Sr2SbSnAs (P-1), selenium-for-arsenic substitution (Se_As), on 1 of 6 sublattice sites
functional: GGA-PBEsol
substitutional energy: -1.06 eV

Mn4GaGe3 (R3)
functional: GGA-PBEsol
cell parameter a: 6.555 angstrom
lattice parameter c: 8.199 angstrom